First-principles data

| Crystal | Symmetry | Method | Shear modulus [GPa] | Modulus of elasticity in tension [GPa] |
|---|---|---|---|---|
| Ag2 Cd1 Ge1 Se3 Te1 | #1 | r²SCAN+rVV10 | 12 | 32 |
| hafnium aluminum carbide (Hf4Al3C6) | #194 | r2SCAN meta-GGA | 178 | 420 |
| SrAg9Ga2 intermetallic | #141 | r2SCAN meta-GGA | 18 | 51 |
| DyCu5Ga7 intermetallic | #44 | r2SCAN meta-GGA | 59 | 150 |
| ordered CdTe0.8Se0.2 | #44 | r²SCAN+rVV10 | 14 | 37 |
| Fe3ZnB2 | C2/m | r2SCAN meta-GGA | 113 | 283 |
| η-Hf3N2 | - | r2SCAN meta-GGA | 152 | 371 |
| titanium tin sulfide (TiSnS3) | #62 | r²SCAN+rVV10 | 23 | 56 |
| CuZn(OH)3Cl | P21/m | r²SCAN+U+rVV10 | 24 | 61 |
| lithium cadmium tin selenide (Li2CdSnSe4) | #121 | r²SCAN+rVV10 | 14 | 38 |
| Th2Al | I4/mcm | r2SCAN meta-GGA | 28 | 75 |
| SiSe2 (silicon diselenide) | #43 | r²SCAN+rVV10 | 15 | 36 |